Simulation summary

BaPdMoO6 (P312) was studied in HSE06, where its computed minimum vertical gap between the valence and conduction bands equals 2.89 eV and its computed fundamental gap including spin–orbit effects equals 2.80 eV.

Within HSE06, ZrIrZnAl (F-43m) is found to have a computed minimum vertical gap between the valence and conduction bands of 1.34 eV, a computed fundamental gap including spin–orbit effects of 0.42 eV and a computed lowest direct energy gap with spin–orbit effects of 1.32 eV.